First-principles data

ordered ZnS0.875Se0.125 (space group P3m1, #156) (under 5 GPa pressure) was studied in PBEsol, where its a equals 3.739 angstrom, its lattice parameter c equals 24.48 angstrom, its mass density equals 4.630 g/cm^3, its mean nearest-neighbour (NN) spacing equals 2.283 angstrom, its shortest Se nearest-neighbour distance equals 2.352 angstrom and its maximum distance from Se to its first-shell neighbors equals 2.386 angstrom.
Within PBE, Cd3Se2Te (space group P-3m1, #164) is found to have a density of states within about 0.2 eV of the Fermi energy of 0.222 states/eV per atom.
YSc2N3 (space group Cmcm, #63) (uniaxial strain ∥ [010]: -1.5%) was studied in PBE (remark: without LO-TO splitting), where its top zone-centre optical mode equals 601 1/cm.
Within PBE+D3(BJ), ordered Sn0.5Ge0.5Pb2 (space group P3m1, #156) (under 0.5 GPa pressure) is found to have a density of states within about 0.2 eV of the Fermi energy of 0.218 states/eV per atom.
TiSn3S7Te (space group R3m, #160) was studied in PET-MAD-S 1.6 (machine-learned potential), where its bulk modulus B equals 46 GPa.
Within PBE, In2AlP3 (space group P3m1, #156) (ε_biax = +2% in the (11-20) plane) is found to have a lowest zone-center optical phonon frequency (negative if imaginary) of 51.32 1/cm.
Sc2ZrGeO7 (space group Cmc2_1, #36) was studied in HSE06, where its computed band-gap energy equals 3.45 eV.
ordered Ge0.5Si0.5O2 (space group C222_1, #20) was studied in optB88-vdW, where its formation energy per atom equals -2.18 eV per atom.
Within PBE, W6Co6B (space group Fd-3m, #227) is found to have a cell volume per atom of 12.5 Å³/atom.
Within PBEsol, layered LiRhO2 is found to have a Voigt–Reuss–Hill shear modulus of 50.53 GPa, a Hill-averaged Young's modulus of 134.2 GPa, an elastic stiffness coefficient c11 of 259.1 GPa, an elastic stiffness coefficient c12 of 121.4 GPa and an elastic stiffness coefficient c13 of 75.09 GPa.
TiTaSi4 (space group F222, #22) was studied in MACE-MPA-0 (machine-learned potential), where its cell volume per atom equals 14.4 Å³/atom.
Within PBEsol, YScF6 (space group P-3m1, #164) is found to have a computed band-gap energy of 5.71 eV.
A two-dimensional structure of As was studied in revTPSS, where its computed min. direct gap equals 0.729 eV.
rocksalt MgSe was studied in r2SCAN, where its computed band-gap energy equals 2.48 eV. In experiments on MgSe (zincblende, F-43m), the band gap is 4.0 eV.
Within PBEsol, RuNi3Si8 (space group Cmmm, #65) is found to have a density of states within about 0.4 eV of the Fermi energy of 0.239 states/eV per atom.
TiNb3Si2C6 (space group P3m1, #156) was studied in r2SCAN, where its density of states within about 0.4 eV of the Fermi energy equals 0.268 states/eV per atom.
Within LAK, a two-dimensional structure of ordered W0.25Mo0.75S0.25Se1.75 (-1% in-plane biaxial strain) is found to have a hole effective mass (harmonic mean over directions) of 0.564 m0, an E(ε) − E(0) of 3.151 meV/atom and a mean in-plane 2D stress (positive = tensile) of -1.495 N/m.
Within PBE, CsCl (space group Pm-3m, #221) (ε_biax = -3% in the (110) plane) is found to have a static dielectric constant ε_0 of 9.2. In experiments on unstrained CsCl (Pm-3m), the static permittivity is 6.968 (300 K).
cubic LaAlO3 (ε_biax = +0.8% in the (001) plane) was studied in PBEsol, where its average electron effective mass equals 0.52 m0.
Within vdW-DF, AgCuHgI4 (space group P222, #16) is found to have a computed band-gap energy of 0.79 eV.
K4ZnBiAs (space group R3m, #160) (ε_biax = -0.5% in the (10-10) plane) was studied in PBE, where its cell volume per atom equals 41.5 Å³/atom.
Within MACE-MPA-0 (machine-learned potential), R-Nb2O5 (remark: doubtful: it includes the strain energy of another functional's geometry) is found to have a formation energy per atom of -2.72 eV per atom. Experimentally, Nb2O5 (phase not stated) has a formation enthalpy of -1899.5 kJ/mol, or -2.8125 eV/atom (powder, 298.15 K).
CoCu (space group Cmmm, #65) (under 10 GPa pressure) was studied in PBEsol, where its cell volume per atom equals 10.5 Å³/atom.
Within PBE, LaIr3 (space group R-3m, #166) (remark: doubtful: the average over energy may be far from the value at the Fermi level itself, and can even change the other way) is found to have a density of states within about 0.4 eV of the Fermi energy of 0.866 states/eV per atom.